1. rock salt MgO, (Li(Mg) + N(O)) complex, charge +1, spin 1/2, about C1 symmetry, nucleus: Mg with 5 O at 2.04 to 2.12 Å and 1 N at 2.32 Å, 2.32 Å from the atom with the most spin, mean of 2 alike: r2SCAN on HSE06 geometries (remark: this charge is never the stable one) e²qQ/h for ²⁵Mg 6.14 MHz, spin density integrated over the atom's Voronoi cell 0.024 electrons